First-principles data

BaScAuTe$_3$ (Cmcm, No. 63) / HSE06 hybrid DFT / volume 30.4 Å³/atom
Ba$_2$Pt$_4$Sn$_3$Bi (P-4m2, No. 115) / r2SCAN meta-GGA / energy of formation -0.81 eV/atom